Simulation summary

formula & space group & system & functional & remark & result \\
\hline
c-Si & - & $\mathrm{Ge_{Si}}$–$\mathrm{C_{i}}$ complex, charge +1, spin 1/2, about Cs symmetry, nucleus: C with 3 Si at 1.77 to 1.85 Å, part of the defect and with the most spin & PBEsol on HSE06 geometries & sensitive to the k-mesh & spin-up minus spin-down electron count in the atom's Voronoi cell 0.191 electrons \\
4H-CSi & P6$_{3}$mc & $\mathrm{Al_{Si}}$, 4H polytype, charge 0, spin 1/2, on the hexagonal site of Si, about C1 symmetry, nucleus: C with 4 Si at 1.89 to 1.90 Å, 6.07 Å from the atom with the most spin & r²SCAN on HSE06 geometries & the cell is far too small for this state; sensitive to the k-mesh & spin-up minus spin-down electron count in the atom's Voronoi cell 0.039 electrons \\
monoclinic HfO$_{2}$ & - & $\mathrm{Sn_{Hf}}$, charge -1, spin 1/2, about C1 symmetry, nucleus: Hf with 7 O at 2.06 to 2.23 Å, 4.0 Å from the atom with the most spin, mean of 2 alike & DFT-HSE06 & this charge is never the stable one & spin-up minus spin-down electron count in the atom's Voronoi cell 0.009 electrons; d-orbital spin population in the atom's PAW sphere 0.009 electrons \\